According to PBEsol, the AlPt6Ba2P (11-20) surface (R-3m) (slab thickness = 6.5 Å) has a work function of 4.45 eV.

According to LDA, a film with its surfaces parallel to the (10-10) planes of In6MgCa2 (film thickness ~11 Å, plane indexed on the ordered lattice, Ga replacing the outermost In atoms) has a work function of 3.62 eV.

According to r²SCAN+SOC, the PdSr2Ba (0 0 1) surface (Cmcm) (slab thickness = 10.4 Å) has a work function of 2.48 eV.

According to r²SCAN+SOC, the Al2Rh (10-10) surface (P-62m) (slab thickness = 18.4 Å) has a work function of 4.64 eV.

At the MS1 level, a film with its surfaces parallel to the (110) planes of In4MgSr5 (approximately 9 Å thick) shows a work function of 3.12 eV.

According to BEEF-vdW, a two-dimensional crystal of SnGeTe3 (P-31m) (2L) has a work function of 5.19 eV.

According to SOGGA, the Ru5TaSi4 (1 1 0) surface (P4/mmm) (slab thickness = 8.2 Å) has a work function of 4.78 eV.

At the BEEF-vdW level, the Sn3Pd3Mg2 (11-20) surface (P63/mcm) (slab thickness = 7.9 Å) shows a work function of 4.73 eV.

At the r2SCAN level, the (110) surface of TaMn4Al3 (P4/mmm) (10.6 Å film) shows a work function of 4.62 eV.

At the OFR2 level, the GaIn8Mg6 (0001) surface (R-3) (slab thickness = 12.2 Å) shows a work function of 3.89 eV.

At the r2SCAN level, the InAuMgCa (1 1 0) surface (C2/m) (slab thickness = 8.2 Å) shows a work function of 3.82 eV.

According to AM05, the (11-20) surface of Ba2AgCu (R3m) (9.2 Å film) has a work function of 1.65 eV.